First-principles data

1. Ti4NbCN4 (I4/mmm, tetragonal), neutral Ti vacancy (V_Ti) (next to 6 N), 50 atoms per supercell, pure elements as reference: HSE06 (remark: doubtful: it includes the strain energy of another functional's geometry) defect formation energy 2.8 eV
2. Ba2Sn3S8 (C2/m, monoclinic), neutral Sn vacancy (V_Sn) (site 2 of 2), 26 atoms per supercell, pure elements as reference: HSE06 defect formation energy 2.2 eV
3. ordered InCl0.25I0.75 (Cmmm, orthorhombic), neutral I-on-Cl antisite (I_Cl), 32 atoms per supercell, pure elements as reference: PET-OMat-S (machine-learned potential) (remark: doubtful: the cell's symmetry or starting geometry may have kept it from a lower structure) defect formation energy 0.7 eV
4. Ca2Pd2Si (Fdd2, orthorhombic), neutral Si vacancy (V_Si), 30 atoms per supercell, pure elements as reference: r²SCAN defect formation energy 2.5 eV
5. Ga6AlAsSb6 (Imm2), neutral Al interstitial, 28-atom cell, from the pure elements: r²SCAN defect formation energy 2.7 eV
6. Zr8C4O (P-4m2), neutral Zr vacancy (site 1 of 4), 26-atom cell, from the pure elements: PBEsol defect formation energy 4.6 eV
7. AuCu3 (P63/mmc), neutral Au vacancy, 24-atom cell, Au-rich: PET-OMat-S (machine-learned potential) defect formation energy 1.5 eV
8. In4Ga4As7Sb (Pm), neutral Ga vacancy (site 1 of 4), 32-atom cell, from the pure elements: r2SCAN+D4 (remark: doubtful) defect formation energy 2.6 eV
9. CuTiGe (P63mc), neutral Cu-on-Ge antisite, 36-atom cell, from the pure elements: HSE06 (remark: doubtful: it includes the strain energy of another functional's geometry) defect formation energy 1.1 eV
10. Ta3ReSe8 (Imm2), neutral Se vacancy (site 3 of 4), 24-atom cell, from the pure elements: PET-OMat-S (machine-learned potential) (remark: doubtful: it includes the strain energy of another functional's geometry) defect formation energy 2.6 eV
11. La2PtPdP2 (P-6m2, hexagonal), neutral La vacancy (V_La), 24 atoms per supercell, pure elements as reference: r²SCAN defect formation energy 4.8 eV
12. Y2CoNi3Ga4 (P-4m2, tetragonal), neutral Ni vacancy (V_Ni) (4-fold site), 30 atoms per supercell, pure elements as reference: PET-OMat-S (machine-learned potential) defect formation energy 0.9 eV
13. ordered In0.5Al0.5O (R-3m, rhombohedral), neutral Al vacancy (V_Al), 28 atoms per supercell, pure elements as reference: HSE06 (remark: doubtful: it includes the strain energy of another functional's geometry) defect formation energy 12.2 eV
14. ordered NbAs0.5P0.5 (Cm, monoclinic), neutral Nb vacancy (V_Nb) (site 4 of 4), 24 atoms per supercell, pure elements as reference: optB88-vdW (remark: doubtful: it includes the strain energy of another functional's geometry) defect formation energy 3.6 eV
15. ordered WVS2.5Se1.5 (P3m1, trigonal), neutral vanadium vacancy (Vac_V) (next to 6 S), 36 atoms per supercell, pure elements as reference: optB88-vdW (remark: doubtful: it includes the strain energy of another functional's geometry) defect formation energy 5.2 eV
16. Li3LuBr6 (C2), neutral Br vacancy (site 2 of 3), 30-atom cell, from the pure elements: vdW-DF-cx (remark: doubtful: it includes the strain energy of another functional's geometry) defect formation energy 4.6 eV
17. ZrSn4S7Se3 (P3m1, trigonal), neutral Se-on-Sn antisite (Se_Sn) (site 1 of 4), 45 atoms per supercell, pure elements as reference: r2SCAN+D3(BJ) defect formation energy 2.7 eV
18. InAl5P3As3 (P3m1, trigonal), neutral P-on-As antisite (P_As) (site 1 of 3), 36 atoms per supercell, pure elements as reference: SCAN (remark: doubtful: it includes the strain energy of another functional's geometry) defect formation energy -0.3 eV
19. Ge11Si (C2, monoclinic), neutral Ge vacancy (V_Ge) (site 4 of 6), Si-rich limit, 48-atom supercell: HSE06 (remark: doubtful: it includes the strain energy of another functional's geometry) defect formation energy 3.5 eV
20. Pd4Ag (R-3m, rhombohedral), neutral Pd vacancy (V_Pd) (next to 3 Ag and 9 Pd), Pd-rich limit, 35-atom supercell: HSE06 (remark: doubtful: it includes the strain energy of another functional's geometry) defect formation energy 1.3 eV
21. Mg6VCrO8 (P4/mmm), neutral Mg vacancy (site 1 of 3), 32-atom cell, from the pure elements: r2SCAN-L (remark: doubtful: it includes the strain energy of another functional's geometry) defect formation energy 1.1 eV
22. BaPd2Bi3 (R-3m), neutral Bi interstitial, 24-atom cell, from the pure elements: r²SCAN defect formation energy 0.7 eV
23. Rb2Ag2ZrSe2Te2 (C2, monoclinic), neutral Se vacancy (V_Se), 36 atoms per supercell, pure elements as reference: r²SCAN defect formation energy 3.5 eV
24. InAl5As3Sb3 (P3m1), neutral As vacancy (next to 4 Al), 36-atom cell, from the pure elements: PBEsol defect formation energy 3.4 eV
25. TaRhNi4 (F-43m, cubic), neutral Ta-on-Ni antisite (Ta_Ni), 24 atoms per supercell, pure elements as reference: PBEsol defect formation energy 0.3 eV
26. BaMgAuZn (R3m), neutral Mg-on-Au antisite, 32-atom cell, from the pure elements: r2SCAN+SOC (remark: doubtful: it includes the strain energy of another functional's geometry) defect formation energy 1.8 eV
27. Mg6ZnAl (P-6m2, hexagonal), neutral Al vacancy (V_Al), 48 atoms per supercell, pure elements as reference: LDA defect formation energy 0.6 eV
28. YZrB4 (P6/mmm, hexagonal), neutral B vacancy (V_B), 24 atoms per supercell, pure elements as reference: r²SCAN defect formation energy 3.5 eV
29. CsPdO6I (P312, trigonal), neutral O vacancy (V_O), 27 atoms per supercell, pure elements as reference: rev-vdW-DF2 (remark: doubtful: it includes the strain energy of another functional's geometry) defect formation energy 1.8 eV
30. InGa5P2As4 (Cm, monoclinic), neutral In-on-As antisite (In_As) (site 1 of 4), 36 atoms per supercell, pure elements as reference: HSE06 (remark: doubtful: it includes the strain energy of another functional's geometry) defect formation energy 3.0 eV
31. Ga3AlPAs3 (Pmm2), neutral Ga-on-P antisite, 32-atom cell, from the pure elements: r²SCAN defect formation energy 3.1 eV
32. NbWGeSi3 (P4mm, tetragonal), neutral W vacancy (V_W), 24 atoms per supercell, pure elements as reference: r²SCAN defect formation energy 3.7 eV